Calculations on Mn₃Cu (Pmmn) (-2.25% uniaxial strain along [001]) with PBEsol (remark: doubtful) yield a longest distance from Mn to its first shell of neighbours of 2.525 Å and a mean transverse strain of 0.783 %.
With rev-vdW-DF2, we obtain for MnTe2 (Cmce) (+1.6% biaxial strain in the (001) plane) a longest distance from Mn to its first shell of neighbours of 2.679 Å and a strain normal to the (001) plane of -1.886 %.